wurtzite AlN, (Ca_{Al} + H_{i}) complex, charge 0, Cs symmetry, local vibrational mode: the 2nd highest of 3, a bend or wag of H across its bond to N / r2SCAN / mode kinetic energy fraction on the defect H 0.90 / modal KE fraction (N neighbour, 1.02 Å from defect H) 0.03 / tilt of the defect H atom's oscillation direction away from the c-axis 19 deg
zinc-blende GaAs (F-43m), Be on Ga's site next to Si on Ga's site, charge 0, Cs symmetry, local vibrational mode: the 2nd highest of 6 / r2SCAN / mode kinetic energy fraction on the defect Be 0.93 / modal KE fraction (As neighbour, 2.31 Å from defect Be) 0.03 / angle between ⟨100⟩ and the displacement of the defect Be atom 18 deg
wurtzite GaN (P63mc, hexagonal), (B_{Ga} + Li_{i}) complex, charge +1, Cs symmetry, local vibrational mode: the 7th highest of 9, in a phonon gap / r2SCAN / mode kinetic energy fraction on the defect B 0.30 / modal KE fraction (N neighbour, 1.79 Å from defect B) 0.18 / modal KE fraction (N neighbour, 1.69 Å from defect B) 0.11 / modal KE fraction (N neighbour, 1.67 Å from defect B) 0.10 / modal KE fraction (N neighbour, 1.58 Å from defect B) 0.09 / mode kinetic energy fraction on the defect Li 0.03
monoclinic ZrO2 (P21/c, monoclinic), (N_{O} + Ti_{Zr}) complex, charge +3, at a 3-fold site of O, C1 symmetry, local vibrational mode: the only one / r2SCAN / mode kinetic energy fraction on the defect N 0.56 / modal KE fraction (O neighbour, 1.43 Å from defect N) 0.26 / modal KE fraction (O neighbour, 1.45 Å from defect N) 0.16
2H-WSe2 (P63/mmc), N on Se's site next to N on Se's site, 2H polytype, at the measured lattice, charge 0, Cs symmetry, local vibrational mode: the 7th highest of 8, mostly of atoms other than the defect's N and N, in a phonon gap / r2SCAN / mode KE fraction on one W at 2.02 Å from defect N (3rd highest of 3 values) 0.06
HfO2 (Pca21), Al on Hf's site next to N on O's site, charge +3, at a 3-fold site of O, C1 symmetry, local vibrational mode: the highest of 2 / r2SCAN / mode kinetic energy fraction on the defect N 0.58 / modal KE fraction (O neighbour, 1.34 Å from defect N) 0.27 / modal KE fraction (O neighbour, 1.36 Å from defect N) 0.13
diamond-cubic Ge (Fd-3m), N on Ge's site next to Sn on Ge's site, at the measured lattice, charge 0, C3v symmetry, local vibrational mode: the highest of 2 / r2SCAN / mode kinetic energy fraction on the defect N 0.92 / angle between ⟨111⟩ and the displacement of the defect N atom 0 deg
bixbyite Sc2O3, (F_{O} + H_{i}) complex, charge -1, C1 symmetry, local vibrational mode: the highest of 3 / r2SCAN / mode kinetic energy fraction on the defect H 0.98 / angle between ⟨111⟩ and the displacement of the defect H atom 13 deg